Calculated properties

A (11-20)-oriented surface of α-bismuth (6.9 Å thin film) was studied in DFT-PBE, where its valence band maximum below the vacuum level equals 4.45 eV.

Within AM05, a 2D sheet of bismuth telluride is found to have a valence band maximum below the vacuum level of 5.29 eV.